Calculated properties

[DFT-PBEsol] α-calcium, (110) slab, 5.9 Å thick film: work function Φ = 2.5 eV; vs lab value: Ca (Fm-3m): work function 2.87 eV (photoelectric)
[PBE0@PBE] Sr3P4 in Fdd2, (010) surface, 12.9 Å film: electron affinity (EA) = 1.7 eV
[RPBE] MoReS2Te2 in Imm2: electronic density of states near the Fermi level (within about 0.4 eV) = 0.383 states/eV per atom
[B3LYP] tin nitride (Sn3N4) in I4_1/amd, In_Sn center (6-fold site), sublattice concentration 1/12: computed maximum bandgap in the neighbourhood of the Fermi energy = 1.119 eV, computed highest occupied to lowest unoccupied eigenvalue gap = 0.000 eV; vs lab value: undoped Sn3N4 (γ, spinel, Fd-3m): band gap 1.55 eV
[GFN1-xTB (tight binding)] ordered Ge0.8Si0.2 in I-4m2, Al_Ge center (site 2 of 5), 12.5% Al substitution: computed highest occupied to lowest unoccupied eigenvalue gap = 0.000 eV
[DFT-PBE] ordered In0.5Ga0.5P0.5As0.5 in P3m1, (11-20) slab, 8.1 Å thick film: electron affinity (EA) = 3.7 eV
[BLYP] ordered Sn0.5Ge0.5 in R-3m, Ga_Sn center, sublattice concentration 1/14 (remark: doubtful: it includes the strain energy of another functional's geometry): substitution energy E_sub = -0.2 eV
[DFT-PBE] TiAlGa2O6 in R3: largest single-site spin moment (m_max) = 0.756 μ_B
[DFT (LDA)] pyrite palladium diselenide, (001) slab, 6.3 Å thick film: electronic density of states near the Fermi level (within about 0.2 eV) = 0.272 states/eV per atom
[PET-MAD-S 1.6 (machine-learned potential)] NbW3S4Se4 in P3m1, Nb_W^0 center (site 2 of 3), 36 atoms per supercell, pure elements as reference (remark: doubtful: it includes the strain energy of another functional's geometry): E_form = -1.0 eV
[DFT-PBEsol] BiSb3O4Br4, 2D form (remark: doubtful: the cell and its end members may not have kept one structure): enthalpy of mixing from the two-dimensional end members BiOBr and SbOBr of the same structure type = -5.095 meV atom⁻¹
[MS2] Pb2LaNbS3O3 in Pmm2 (remark: doubtful: it includes the strain energy of another functional's geometry): E_mix (ref. Pb2LaNbO6 and Pb2LaNbS6, both Pmm2) = -35.61 meV atom⁻¹
[PET-MAD-S 1.6+D3(BJ) (machine-learned potential)] ordered In0.5Ga0.5Se in R3m, 2D form, 1-layer slab: formation energy = -0.6 eV atom⁻¹
[DFT-r2SCAN] Ti2NbAlC2 in P3m1, V_Ti^0 center (site 1 of 4), periodic cell with 48 atoms (remark: doubtful: the average over energy may be far from the value at the Fermi level itself, and can even change the other way): electronic density of states near the Fermi level (within about 0.4 eV) = 0.356 states/eV per atom
[DFT-PBE] ordered Ta0.5Nb0.5N in Pmm2: a-axis lattice constant = 2.891 Å, unit cell dimension b = 2.957 Å, length of lattice vector c = 5.119 Å, density ρ = 11.45 g/cc, mean nearest-neighbor separation = 2.228 Å, average distance from N to its 6 nearest neighbors = 2.237 Å
[PET-OMat-S (machine-learned potential)] PtPdSi in F-43m, (110) surface, 10.1 Å film: E_surf = 1.2 J/m²